Q: What does r²SCAN+rVV10 give for monolayer MoS2, after adsorbing 5.7 O per nm² (1.40 nm² cell) (remark: a rebuilt layer, which a real surface needn't reach; from a provisional projection)?
A: The mean O-S ICOHP for added O bonded to 1 S is -14.57 eV and the ICOBI-derived mean bond order of O–S bonds formed by added O having 1 S in the first coordination shell is 1.20.